1. Cu in Fm$\bar{3}$m, N_i–P_Cu defect pair, 108-site cell, 1.67 Å separation, no common host neighbours, N with 4 Cu neighbours: r2SCAN (remark: not checked against measurements) E$_{bind}$ (> 0 attractive, < 0 repulsive) 0.471 eV
2. single Na atom adsorbed on a free-standing 1H-MoS$_2$ monolayer containing one substitutional Nb at one Mo site: RPBE on r2SCAN+rVV10 geometries (remark: the same calculation in r2SCAN+rVV10 missed its lab check) −ΔE$_{ads}$ at the most stable site, relative to the free atom 2.80 eV, energy of the transition state for crossing the sheet, with the free atom as zero 6.83 eV, energy of the most strongly bound site measured from the adatom state on the pristine sheet -1.93 eV, energy of the penetration transition state referenced to the adatom on the pristine sheet 7.70 eV
3. one Ta atom on free-standing pristine hexagonal bilayer SiO2: HSE06+rVV10 on r2SCAN+rVV10 geometries (remark: the same calculation in r2SCAN+rVV10 missed its lab check) −ΔE$_{ads}$ at the most stable site, relative to the free atom 1.82 eV
4. single Sn adatom on suspended single-layer 1H-MoS$_2$ in which one vertical S pair is replaced by O: HSE06+rVV10 on r2SCAN+rVV10 geometries (remark: the same calculation in r2SCAN+rVV10 missed its lab check) −ΔE$_{ads}$ at the most stable site, relative to the free atom 1.35 eV, energy of the transition state for crossing the sheet, with the free atom as zero 3.39 eV, energy of the most strongly bound site measured from the adatom state on the pristine sheet -0.20 eV, energy of the penetration transition state referenced to the adatom on the pristine sheet 4.55 eV
5. isolated Sb atom on suspended graphene with a 555-777 reconstructed double vacancy: rev-vdW-DF2 on r2SCAN+rVV10 geometries (remark: the same calculation in r2SCAN+rVV10 missed its lab check) −ΔE$_{ads}$ at the most stable site, relative to the free atom 0.88 eV, energy of the transition state for crossing the sheet, with the free atom as zero 5.06 eV, energy of the most strongly bound site measured from the adatom state on the pristine sheet -0.70 eV, energy of the penetration transition state referenced to the adatom on the pristine sheet 5.24 eV
6. Fe adatom on free-standing single-layer hexagonal BN with a four-atom vacancy (one N plus its three nearest neighbours) and 6 O-substituted rim atoms: r2SCAN+rVV10 (remark: this method missed its lab check) −ΔE$_{ads}$ at the most stable site, relative to the free atom 0.61 eV, energy of the transition state for crossing the sheet, with the free atom as zero 0.11 eV, energy relative to bulk Fe at its deepest site 4.27 eV, energy of the penetration transition state referenced to bulk Fe 5.00 eV, energy of the most strongly bound site measured from the adatom state on the pristine sheet -0.22 eV, energy of the penetration transition state referenced to the adatom on the pristine sheet 0.51 eV
7. 1T-PtS$_2$ monolayer, free-standing, with adjacent upper-face and lower-face S vacancies at minimum separation and one Li atom: rev-vdW-DF2 on r2SCAN+rVV10 geometries (remark: the same calculation in r2SCAN+rVV10 missed its lab check; the empty opening is metastable) −ΔE$_{ads}$ at the most stable site, relative to the free atom 2.97 eV, energy of the transition state for crossing the sheet, with the free atom as zero -1.49 eV, energy of the most strongly bound site measured from the adatom state on the pristine sheet -0.86 eV, energy of the penetration transition state referenced to the adatom on the pristine sheet 0.63 eV
8. Li adatom on freestanding perfect graphene, biaxially stretched by 6%: RPBE on r2SCAN+rVV10 geometries (remark: the same calculation in r2SCAN+rVV10 missed its lab check) −ΔE$_{ads}$ at the most stable site, relative to the free atom 1.57 eV, energy of the transition state for crossing the sheet, with the free atom as zero 3.60 eV